First-principles data

LDA on r²SCAN+rVV10 geometries run on freestanding HfO2 membrane with (101) faces and 5 cation layers, derived from the tetragonal P42/nmc polymorph, indexed with a = 3.6 Å, b = 3.6 Å, c = 5.2 Å, clean slab biaxially strained by +1.5% (remark: not checked against measurements; it may have no barrier to the lower form; only metastable) finished: surface energy per unit area (mean of both faces, relative to the equally strained crystal) = 1.52 J/m^2, energy with respect to strain-free monoclinic bulk (P21/c) = 574.9 meV per cation, vacuum-level difference ΔE_vac between the two sides (absolute value) = 0.02 eV
r²SCAN+rVV10 run on BCl2 on α-cristobalite SiO2(101) with 4.9 single silanols per nm², not dissociated, surface concentration 0.61E14 cm-2 (remark: at best metastable, as a reacted form is lower in r2SCAN+rVV10) finished: Bader charge on the adsorbate (net, positive for electron loss) = 0.03 e, vacuum level shift upon adsorption = 0.47 eV, absolute net spin population of the adsorbate from Hirshfeld analysis = 0.88 μ_B
r²SCAN+rVV10 run on (2×2)-O/Ru(0001) with 1/4 ML of O at hcp sites, inhibitor layer of (dimethylamino)trimethylsilane (bound by SiMe3(NMe2) → SiC3H9* + C2H6N*), slab cell with a surface area of 1.76 nm² (remark: this method missed its lab check on layers' densities and losses) finished: reaction energy per added molecule from 0 to 0.6 per nm² = -2.33 eV, reaction energy per added molecule from 0.6 to 1.1 per nm² = -2.13 eV, reaction energy per added molecule from 1.1 to 1.7 per nm² = -1.27 eV
BEEF-vdW on rescaled rev-vdW-DF2 geometries run on substitutional As at the W site 3.1 Å below the Si-terminated (112) surface of tetragonal WSi2, off-site relaxation of As (remark: the same calculation in rev-vdW-DF2 missed its lab check on pure metals; metastable, as a structure with a displaced host atom lies lower) finished: ΔE_sub (As from AsH3(g) − 3/2 H2(g), W to W(s)) = 3.00 eV, segregation energy relative to the equivalent site 5.1 Å below the surface (negative if this site is favored) = -0.70 eV
ωB97M-V/SMD//B3LYP-D4 with no outer waters run on aqueous conversion of [Ce(SO4)2(OH)(H2O)5]²⁻ (dodecahedral, doublet, ligand bound by 2 sulfuryl O) to [Ce(SO4)2(OH)(H2O)3]²⁻ (pentagonal bipyramidal, doublet, ligand bound by 3 sulfuryl O), balanced by liquid water; ligand, in any protonation state: sulfate (remark: not checked against measurements) finished: standard Gibbs free energy change at 25 °C = -14.0 kJ mol⁻¹
DFT-r2SCAN run on F on O's site in amorphous InGaZnO4 (cooled at 3 K/ps), charge -1, as a fluoride ion, with two electrons trapped near it, with F bonded to Ga at 1.99 Å, In at 2.12 Å, In at 2.32 Å (remark: a learned potential made the glass; in a larger cell the conduction band may take its electrons) finished: highest harmonic frequency from a partial Hessian of the defect atoms only = 429 1/cm, Bader charge q_Bader of that F = -0.79 e
optB88-vdW//rev-vdW-DF2 run on decomposition of adsorbed Ti(CH3C(CH2)CH3)(CH3)Cl2 to adsorbed Ti(CH3)Cl2 and CH3C(CH2)CH3 on the aluminum-terminated (110) surface of γ-TiAl (remark: this method puts whole depositions too far uphill) finished: reaction energy with each species adsorbed separately = 0.00 eV
ωB97M(2) with measured sublimation enthalpies run on reaction Rh(C2H4)2(acac)(g) → Rh(s) + CH2CO(g) + 2 C2H4(g) + C2H2(g) + CO(g) + 3/2 H2(g), acac: acetylacetonate (remark: the same calculation in ωB97M-V missed its lab check) finished: reaction enthalpy ΔH at T = 298 K = 4.71 eV
DFT-PBEsol run on single tungsten adatom on tungsten (110) with magnesium on a quarter of the top-layer lattice sites (remark: not checked against measurements; the added element's arrangement is assumed) finished: hopping diffusion barrier E_hop along the lowest-barrier direction = 2.817 eV, activation barrier for atomic exchange between the adatom and the surface layer = 2.480 eV
optB88-vdW//rev-vdW-DF2 run on CH3CH2CH3 on Mo(111) (remark: the same calculation in rev-vdW-DF2 missed its lab check) finished: surface binding energy of the adsorbate, Eb (negative if bound) = -0.45 eV, formation energy relative to CH4(g) and H2(g) = 0.89 eV
r²SCAN ΔSCF run on beta-Si3N4, Ge–vacancy defect pair (GeSi–VSi), charge -2, on the N site with 3 Si at 1.73 Å, atom: Ge with 4 N at 1.80 to 1.88 Å, part of the defect (remark: such values missed their lab check) finished: Ge 2p binding energy minus that of germanium substituting for silicon in charge state 0 = -0.82 eV, initial-state Ge 2p binding-energy shift with respect to the Ge_Si defect with charge 0 = -0.73 eV, final-state component of the Ge 2p CLS (vs. Ge_Si with q = 0) = -0.09 eV
DFT-PBEsol run on interstitially N-doped Σ5 (210)[001] symmetric tilt GB in CsCl-type RuAl, areal solute density 0.84 atoms/nm² (remark: not checked against measurements) finished: most-stable-site segregation energy, bulk RuAl same-site reference, negative when bound = -0.16 eV
LC-ωPBE-D3(BJ)/SMD//B3LYP-D4 run on hydrolytic cleavage of the gallium–phosphorus bond of the GaP model compound Ga(OH)2(H2O)-PH2 by H2O in an aqueous medium, model with 2 extra explicit waters, bond hydrolysis in pure water (remark: this method missed its lab check; includes the metal's uptake of water; the metal may hold too few waters) finished: reactant-complex free energy at 25 °C, referenced to the free reactants = -1.1 kJ mol⁻¹, Gibbs free energy change from the isolated reactants to the first transition state, which involves hydrogen transfer, at 25 °C = 55.0 kJ mol⁻¹, ΔG of INT relative to isolated reactants at 25 °C (bond uncleaved, no new non-water ligand on the metal) = 13.5 kJ mol⁻¹, product-complex free energy at 25 °C, referenced to the free reactants = -7.0 kJ mol⁻¹
ωB97M-V//r²SCAN+rVV10 run on hydroxylated α-Al2O3 substrate, (0001) face, bridging OH site density 15.3 nm⁻², reaction O-H* + O-Zr(NMe2)3* → (O)2Zr(NMe2)2* + HNMe2 (later ligand exchange; following O-H* + Zr(NMe2)4 → O-Zr(NMe2)3* + HNMe2; the grafted Zr is bonded to one O and two OH of the surface), lateral cell area of 1.37 nm² (remark: not checked against measurements) finished: reaction energy to the separated products = 0.75 eV, best-site reaction energy, products separated = 0.25 eV, reaction energy to the adsorbed products, before desorption = -0.13 eV, desorption energy of the gaseous product = 0.87 eV
r²SCAN+rVV10 run on Si (001) (2×1 phase, H-capped elsewhere), band of the antisymmetric Si-H stretch of SiH3 bonded to Ge (2 modes per cell) at the reacting site after the step Si2H6(g) → SiH3* + SiH3* (at the two atoms of one dimer (bare Si and bare Ge)), A_cell = 2.4 nm² (remark: the product may have lower forms) finished: intensity-weighted band center in the harmonic approximation = 2217 1/cm, anharmonic frequency (Morse estimate) = 2140 1/cm, ω_harm (D in place of H) = 1602 1/cm
CCSD(T)//ωB97X-D3(BJ) run on vapor-phase conversion of B(CH3)3 and Si2H6 into BH(CH3)2 and CH3SiH2SiH3 by exchange of ligands (remark: not checked against measurements) finished: enthalpy barrier at 298 K with respect to the free reactants on the singlet potential energy surface = 111.3 kJ mol⁻¹
DFT-r2SCAN run on amorphous 1:1:4 indium-gallium-zinc oxide, Zn atom (bonded to 4 O; 3.13 Å from the defect) at interstitial H (charge +1; as a hydroxyl; nearest metals Zn at 2.4 Å, Ga at 2.5 Å, Zn at 2.7 Å, Zn at 2.7 Å and Zn at 2.7 Å) (remark: not checked against measurements; a learned potential made the glass; includes a lasting rearrangement of the glass; without the cell's charged background, about 0.2 eV higher per unit of positive charge; with the core hole its sign may differ) finished: Zn 1s binding energy shift in the initial-state approximation, relative to the Zn mean in the pristine film = 0.07 eV, initial-state ΔBE(Zn 1s) vs. the same atom without the defect = -0.03 eV
r²SCAN+rVV10 run on 2-atom Mo cluster on TiN(111), with a full layer of O in the places of the next N, and H on one O in three, unreacted with the surface (remark: this method missed its lab check; an idealized termination) finished: energy of the heaped or upright form less the flat-lying form = 0.50 eV
PBEsol (partly with r²SCAN force constants) + T-matrix and Boltzmann transport run on wurtzite GaN (P63mc), K on Ga's site, charge -2, no free-carrier scattering, 1e20 defects/cm³, averaged over directions (remark: the same calculation in r2SCAN missed its lab check on dopants that give free carriers; the defect's scattering is probably a little low) finished: decrease in the lattice contribution to the thermal conductivity at 300 K = 59 %, added lattice thermal resistivity Δ(1/κL) at 300 K = 6.5 m K/kW
LAK on r²SCAN geometries run on amorphous 3:2:1 indium-gallium-zinc oxide, Ga atom (bonded to 4 O; 3.92 Å from the defect) at an O vacancy holding one H (charge -1; as H on metal; the missing O was bonded to 3 In and 1 Ga; nearest metals Ga at 2.0 Å, In at 2.3 Å, In at 2.3 Å, In at 2.8 Å and Zn at 3.5 Å) (remark: such values missed their lab check; a learned potential made the glass; it may ionize in a larger cell; metals trap two of the electrons, and in HSE06 such forms are almost never as stable as charge +1; includes a lasting rearrangement of the glass) finished: ⁷¹Ga quadrupole coupling constant (C_Q) = 13.2 MHz
LAK on r²SCAN geometries run on amorphous In-Ga-Zn oxide (In:Ga:Zn = 1:1:2), O atom (neighbours Ga at 1.84 Å (which has 4 O), Zn at 1.94 Å (4 O), Zn at 1.94 Å (4 O); 2.58 Å from the defect) at an O vacancy holding one H (charge -1; as H on metal; the missing O was bonded to 1 In and 2 Zn; nearest metals Zn at 1.9 Å, Zn at 2.3 Å, Zn at 2.9 Å, In at 2.9 Å and Zn at 3.3 Å) (remark: such values missed their lab check; a learned potential made the glass; it may ionize in a larger cell; metals trap two of the electrons, and in HSE06 such forms are almost never as stable as charge +1; includes a lasting rearrangement of the glass) finished: NQCC C_Q for ¹⁷O = 3.99 MHz, electric field gradient asymmetry parameter = 0.55